First-principles data

| Compound | System | Theory | Remark | C-H distance in the transition state (breaking bond) [Å] | Magnitude of the transition state's imaginary frequency (rigid slab) [cm-1] | Net Bader charge on the adsorbate in the transition state [e] | Zero-point correction to the forward barrier [eV] |
|---|---|---|---|---|---|---|---|
| reaction Rh(CH2CHCHCH2)(Cp)* → Rh(CH2CHCHCH)(Cp)* + H* on Rh(100) | - | rev-vdW-DF2 | it probably has a faster way to split | 1.57 | 786 | -0.30 | -0.07 |
| CH$_2$CC_ads → CHCC_ads + H_ads on aluminum-terminated NiAl(100) | - | rev-vdW-DF2 | - | 1.65 | 1038 | -2.34 | -0.19 |
| cyclo[CH$_2$CH$_2$CH$_2$CH$_2$CH$_2$](ads) → cyclo[CH$_2$CH$_2$CH$_2$CH$_2$CH](ads) + H(ads) over Al-terminated Ni$_2$Al$_3$ (10$\bar{1}$1) | - | rev-vdW-DF2 | - | 1.50 | 1184 | -0.81 | -0.17 |
| the reaction CH3CH2I* → CH2CH2I* + H* on Ru(0001) precovered with 2.9 tmm per nm² | 1.02 nm² cell, tmm: trimethylenemethane | rev-vdW-DF2 | further bonds break past the saddle | 1.48 | 1026 | -0.16 | -0.19 |